Calculated properties

When CaLa2Zn (space group Immm) is calculated with N12, the enthalpy of formation is -0.03 eV/atom.